Calculated properties

| Formula | Space group | System | Functional | Remark | Result |
|---|---|---|---|---|---|
| Fe₆ZrGe₄ (iron zirconium germanide) | R3̄m | - | PET-OMat-S (machine-learned potential) | not the ground state | volume 13.6 Å³ per atom |
| 4H-SZn | P6₃mc | As atom occupying a Zn lattice site (As_Zn) (site 2 of 2), 1 of 16 replaced | GGA-PBEsol | - | net spin moment of the cell 1 μB; largest spin moment on one atom 0.329 μB |
| hexagonal B₂Ta | - | (112̄0)-oriented surface, thickness t = 6.2 Å | r²SCAN | - | mean distance to the nearest neighbour 1.979 Å; distance between the film's outermost nuclei 4.679 Å; shortest distance between two atoms 1.751 Å |
| MgNi2In4 | R-3m | - | PET-OMat-S (machine-learned potential) | - | energy of formation -0.10 eV per atom |
| InAl2PSb2 | P3m1 | (11-20) surface, 10.7 Å film | r²SCAN | - | electron affinity 4.12 eV |
| ordered KNa₀.₅Li₁.₅NiO₂ | C222 | - | PET-OMat-S (machine-learned potential) | doubtful: the cell and its end members may not have kept one structure | energy of mixing from KNa2NiO2 and KLi2NiO2 in the I4/mmm structure 13.85 meV/atom |
| TiRuRhZn intermetallic | - | (110)-oriented slab, thickness ≈ 8 Å | optB86b-vdW | - | work function 4.72 eV |
| CrRh4 | I4/m | - | BLYP | - | net moment 0.30 μB per atom |
| AlAsGa₅N₅ | P3m1 | Cd atom occupying a Ga lattice site (Cd_Ga) (site 1 of 5), 1 of 20 replaced | PBEsol+D3(BJ) | doubtful: it includes the strain energy of another functional's geometry | substitution energy 1.77 eV |
| ZrCu6Ga6 | C2/m | neutral Cu vacancy (site 1 of 2), 26-atom cell | BEEF-vdW | - | density of states within about 0.4 eV of the Fermi level 0.292 states/eV per atom |
| ScTe (scandium telluride) | P6₃/mmc | Ta atom occupying a Sc lattice site (Ta_Sc), 1 of 16 replaced | HSE06 | - | density of states within about 0.4 eV of the Fermi level 0.471 states/eV per atom |
| Fe3Al5 | P4/mmm | (110) surface, 10.4 Å film | r²SCAN | doubtful | net moment 0.35 μB per atom |